Calculated properties

Compound & System & Theory & Smallest Wiberg index between lanthanum and a coordinated carboxyl oxygen & Highest La–O(carboxyl) Wiberg bond order & Minimum La–N(amine) Wiberg bond order & Maximum La–N_amine Wiberg bond order to the ligand & WBI_min(La–OH2) & La–H₂O Wiberg bond order (highest value) \\
\hline
[La(C10H12N2O8)(H2O)3]⁻(aq) & roughly capped square antiprismatic, singlet, ligand bound by 2 amine N and 4 carboxyl O; ligand, in any protonation state: ethylenediaminetetraacetate & ωB97M-V/SMD//B3LYP-D4 with no outer waters & 0.27 & 0.37 & 0.20 & 0.21 & 0.15 & 0.21 \\